{"compound": "Cd₂SeTe", "space_group": "R3m, rhombohedral", "system": "+2% biaxial strain in the (0001) plane", "method": "r²SCAN+rVV10", "frequency of the lowest Γ-point optical mode (negative values denote imaginary frequencies) [cm⁻¹]": 29.82}
{"compound": "InN₄Sc₂Y", "space_group": "I-4m2, tetragonal", "system": "+1% biaxial strain in the (001) plane", "method": "PBE", "lattice parameter a [Å]": 4.725, "lattice parameter c [Å]": 9.274, "ρ [g/cm^3]": 5.608, "mean NN distance [Å]": 2.261, "shortest N nearest-neighbour distance [Å]": 2.214, "first-shell N bond distance (max.) [Å]": 2.423}